DFT results

HfPt4Sb4Ti2 (I-42m), n-type conduction by r2SCAN + SOC (remark: The undoped crystal's own electrons and holes change the coefficient by 10 μV/K or more up to 10¹⁹ per cm³ at 900 K, and the second set's often at heavier doping and lower temperature too. Those values hang on the gap, and on giving electrons and holes the same relaxation time. HSE06 gives these bands a gap of 1.36 eV) => (S²σ/τ)_max at T = 300 K 8.8 ×10¹⁰ W/(m K² s), (S²σ/τ)_max at T = 600 K 24 ×10¹⁰ W/(m K² s), (S²σ/τ)_max at T = 900 K 34 ×10¹⁰ W/(m K² s)